AgAu<sub>3</sub>Cu<sub>4</sub> in I4/mmm
functional: r2SCAN
imaginary part of the interband dielectric function at 3 eV: 6.4
imaginary part of the interband dielectric function at 5 eV: 4.7

Pd<sub>2</sub>PtTi in Amm2
functional: r2SCAN
imaginary part of the interband dielectric function at 3 eV: 29
imaginary part of the interband dielectric function at 5 eV: 6.8

YIr2GeSi in P4/nmm
functional: r2SCAN
imaginary part of the interband dielectric function at 3 eV: 11
imaginary part of the interband dielectric function at 5 eV: 8.8

Au<sub>2</sub>MgZn<sub>4</sub> in P4<sub>2</sub>/mnm
functional: r2SCAN
imaginary part of the interband dielectric function at 0.5 eV: 85
imaginary part of the interband dielectric function at 0.75 eV: 83
imaginary part of the interband dielectric function at 1 eV: 41
imaginary part of the interband dielectric function at 1.25 eV: 22
imaginary part of the interband dielectric function at 1.5 eV: 19
imaginary part of the interband dielectric function at 2 eV: 19

Er3NiAl3Ge2 in P-62m
functional: r2SCAN
imaginary part of the interband dielectric function at 3 eV: 17
imaginary part of the interband dielectric function at 5 eV: 9.0

CuIrMg<sub>2</sub> in Fm-3m
functional: r2SCAN
imaginary part of the interband dielectric function at 3 eV: 8.8
imaginary part of the interband dielectric function at 5 eV: 4.9

ScRhGa in P-62m
functional: r2SCAN
imaginary part of the interband dielectric function at 3 eV: 16
imaginary part of the interband dielectric function at 5 eV: 8.3

H<sub>2</sub>Li<sub>2</sub>Pd in I4/mmm
functional: r2SCAN
imaginary part of the interband dielectric function at 0.5 eV: 5.6
imaginary part of the interband dielectric function at 0.75 eV: 23
imaginary part of the interband dielectric function at 1 eV: 26
imaginary part of the interband dielectric function at 1.25 eV: 32
imaginary part of the interband dielectric function at 1.5 eV: 12
imaginary part of the interband dielectric function at 2 eV: 2.8

Cu<sub>2</sub>Ga<sub>2</sub>NiPdZr<sub>2</sub> in P-4m2
functional: r2SCAN
imaginary part of the interband dielectric function at 3 eV: 14
imaginary part of the interband dielectric function at 5 eV: 12

Cr<sub>2</sub>MnRu in P4mm
functional: r2SCAN
imaginary part of the interband dielectric function at 0.5 eV: 46
imaginary part of the interband dielectric function at 0.75 eV: 44
imaginary part of the interband dielectric function at 1 eV: 34
imaginary part of the interband dielectric function at 1.25 eV: 28
imaginary part of the interband dielectric function at 1.5 eV: 29
imaginary part of the interband dielectric function at 2 eV: 26

Mg<sub>2</sub>Pd<sub>6</sub>Te in P-62m
functional: r2SCAN
imaginary part of the interband dielectric function at 0.5 eV: 51
imaginary part of the interband dielectric function at 0.75 eV: 42
imaginary part of the interband dielectric function at 1 eV: 35
imaginary part of the interband dielectric function at 1.25 eV: 48
imaginary part of the interband dielectric function at 1.5 eV: 29
imaginary part of the interband dielectric function at 2 eV: 18

AmO<sub>2</sub>Rb in P6<sub>3</sub>/mmc
functional: r2SCAN
imaginary part of the interband dielectric function at 3 eV: 1.3
imaginary part of the interband dielectric function at 5 eV: 1.6